With BEEF-vdW, we obtain for La2YSc (space group R3m) (remark: doubtful: it includes the strain energy of another functional's geometry) a formation energy of 0.1 eV/atom.